Formula, Symmetry, Case, Functional, Remark, Result
Al6As5P, Cm, "(010) surface, 6.0 Å film", r2SCAN, -, electron affinity 5.0 eV
willemite-II Si3N4, -, "neutral nitrogen self-interstitial (N_i), 28-atom simulation cell, N-rich chemical potentials", PBEsol, -, formation energy 4.7 eV
CoNiGeSi, Pmc21, "(010) surface, 11.6 Å film", PBE, doubtful: it includes the strain energy of another functional's geometry, surface energy 2.1 J/m²
IrCo3Ru2, P-3m1, "(10-10) surface, 6.8 Å film", PBEsol, -, density of states within about 0.2 eV of the Fermi level 1.390 states/eV per atom; spin polarisation near the Fermi level -31.40 %; largest spin moment on one atom 1.768 μB